C20H14CuN10O14S4 [P-1]
functional: HSE06
theoretical minimum direct energy gap: 2.68 eV

C5H2S4 [P212121]
functional: r2SCAN+rVV10
theoretical minimum direct energy gap: 2.20 eV

C11H12O5 [P-1, no. 2]
functional: r2SCAN+rVV10
theoretical minimum direct energy gap: 4.00 eV

B7Fe3O14 [Cc, no. 9]
functional: HSE06
theoretical minimum direct energy gap: 2.92 eV

Au2BiCs4Sb [Amm2, no. 38]
functional: HSE06
theoretical minimum direct energy gap: 1.74 eV
theoretical SOC-corrected band gap: 1.56 eV
theoretical smallest same-k valence-to-conduction gap with SOC: 1.69 eV

Cs2Mo3O9(TeO3) [P63]
functional: HSE06
theoretical minimum direct energy gap: 3.88 eV
theoretical SOC-corrected band gap: 3.81 eV
theoretical smallest same-k valence-to-conduction gap with SOC: 3.81 eV

YBi3Se6 [P21/m]
functional: HSE06
theoretical minimum direct energy gap: 1.52 eV
theoretical SOC-corrected band gap: 0.69 eV
theoretical smallest same-k valence-to-conduction gap with SOC: 0.95 eV

O4TeZn [Pnc2, no. 30]
functional: HSE06
theoretical minimum direct energy gap: 2.27 eV
theoretical SOC-corrected band gap: 2.27 eV
theoretical smallest same-k valence-to-conduction gap with SOC: 2.27 eV

potassium hexabromohafnate (K2HfBr6) [Fm-3m, no. 225]
functional: r2SCAN+rVV10
theoretical minimum direct energy gap: 3.45 eV
theoretical SOC-corrected band gap: 3.28 eV

AgBaISe [R-3m, no. 166]
functional: HSE06
theoretical minimum direct energy gap: 2.42 eV
theoretical SOC-corrected band gap: 2.29 eV
theoretical smallest same-k valence-to-conduction gap with SOC: 2.29 eV

AuKNpSe3 [Cmcm, no. 63]
functional: HSE06
theoretical minimum direct energy gap: 1.64 eV

Bi3Cs3S8Sn [R-3m, no. 166]
functional: HSE06
theoretical minimum direct energy gap: 2.36 eV
theoretical SOC-corrected band gap: 1.68 eV
theoretical smallest same-k valence-to-conduction gap with SOC: 2.15 eV